Computed values

trigonal Cd3SSeTe(11-20) slab (#156), 6.6 Å thin film; DFT-PBE; surface energy: 0.25 J/m^2
rhombohedral CuIInP(11-20) slab (#160), 14.5 Å thin film; DFT-PBE (remark: doubtful: it includes the strain energy of another functional's geometry); surface energy: 0.34 J/m^2
tetragonal Cs2NiO2(110) slab (#139), 9.2 Å thin film; MACE-MPA-0 (machine-learned potential); surface energy: 0.12 J/m^2
orthorhombic N5Sc3Y2(010) slab (#71), 4.7 Å thin film; DFT-PBE; surface energy: 0.97 J/m^2
MnP-type palladium monosilicide(001) slab, 12.1 Å thin film; RPBE (remark: doubtful: it includes the strain energy of another functional's geometry); surface energy: 1.37 J/m^2
monoclinic Pb5S4Te(010) slab (#12), 6.5 Å thin film; DFT-PBE; surface energy: 0.46 J/m^2
rutile hafnium(IV) oxide(110) slab (#136), 3.5 Å thin film; MACE-MPA-0 (machine-learned potential); surface energy: 1.60 J/m^2
In2O3 (P3121), (0001) surface, 4.9 Å film; MACE-MPA-0 (machine-learned potential); surface energy: 1.17 J/m^2